First-principles data

When an O atom (bonded to 1 In and 3 Zn; 3.66 Å from the defect) at an O vacancy (charge +2; the missing O was bonded to 2 Ga and 2 Zn; nearest metals Ga at 2.1 Å, Zn at 2.2 Å, Zn at 2.3 Å, Ga at 2.3 Å and In at 3.4 Å) in melt-quenched amorphous InGaZnO4 (quench rate 3 K/ps) is calculated with LAK on r2SCAN geometries (remark: such values missed their lab check; a learned potential made the glass), the quadrupole coupling C_Q of ¹⁷O is 1.25 MHz.
We ran RPBE//r2SCAN+rVV10 on the reaction Ta(NMe2)5 → TaC8H24N4* + C2H6N* (Ta(NMe2)5 = pentakis(dimethylamido)tantalum) on pristine Mo(110) (1.12 nm² cell) (remark: r2SCAN+rVV10 missed its lab check on barriers; the adsorbed molecule has a nearly broken bond; the saddle may be that of another motion) and found that its activation barrier (from the adsorbed state) is 0.28 eV.
We ran rev-vdW-DF2//r2SCAN+rVV10 on NF3 on H-terminated Si0.5Ge0.5(100)-(2×1), with one H per dimer atom (coverage 0.82 per nm², reacted: split into NF2 (on Ge) and F (on Si), 1 F-N bond opened) (remark: not checked against measurements; one random arrangement of the alloy; other products may be lower) and found that its reactive adsorption energy from the gas (negative if exothermic) is -2.78 eV.
We ran DFT (r2SCAN) on Re incorporated on the Ga sublattice (Re_Ga) in zinc-blende gallium arsenide (remark: the spin is unsure) and found that its unpaired electrons (charge +1) is 1, its unpaired electrons (charge 0) is 0.0 and its local moment on the Re atom (charge +1, in its PAW sphere) is 0.74 μB.